| Compound | Symmetry | Case | Functional | Remark | net magnetization [μB per atom] |
|---|---|---|---|---|---|
| ilmenite-type manganese metastannate | - | - | r²SCAN | not the ground state | 1.0 |
| cubic MnCoNiTl | F-43m, #216 | - | r²SCAN | - | 1.4 |
| cubic HfWCu4 | F-43m, #216 | lattice parameters set to HfWZn4 values | HSE03 | - | 0.6 |
| tetragonal Ni2RhAl | P4/mmm, #123 | lattice parameters set to Pt2RhAl values | GGA-PBEsol | - | 0.2 |
| rhombohedral BaSrLaRuO6 | R3, #146 | - | rev-vdW-DF2 | not the ground state | 0.3 |
| tetragonal Sc5Co4Ni | P4/mmm, #123 | +2.4% uniaxial deformation along [100] | DFT-LDA | - | 0.0 |
| MnCuFe2Pt2Ni6 | I4mm | - | BEEF-vdW | - | 1.1 |
| Mn2RuC6N6 | P-31m | - | HSE | not the ground state | 0.7 |